bixbyite (Ia-3) In2O3 with a hydroxylated (111) face carrying bridging OH at an areal density of 3.4 nm⁻², Ta atom (in C8H24N4Ta; bonded to 4 N, and to O of the surface) of the adsorbed product of the step O-H* + Ta(NMe2)5 → O-Ta(NMe2)4* + HNMe2, surface coverage 0.56 nm⁻² by PBEsol ΔSCF on r2SCAN+rVV10 geometries (remark: not checked against measurements; the product may have lower forms; less sure for a transition metal in a compound) -> ΔEB(Ta 4f7/2) relative to Ta bonded to 5 N in gas-phase PDMAT -0.02 eV
Si(100)-(2×1), with one H on each dimer atom, Ta atom (in a molecule with no bond to the surface; bonded to 5 N) of intact adsorbed Ta(NMe2)5, coverage 0.85 per nm² by r2SCAN ΔSCF on r2SCAN+rVV10 geometries (remark: not checked against measurements; less sure for a transition metal in a compound) -> ΔEB(Ta 4f7/2) relative to Ta bonded to 5 N in gas-phase PDMAT -0.68 eV, initial-state part of the Ta 4f7/2 shift (relative to Ta bonded to 5 N in gaseous Ta(NMe2)5) 0.28 eV, final-state (screening) part of the Ta 4f7/2 shift (relative to Ta bonded to 5 N in gaseous Ta(NMe2)5) -0.96 eV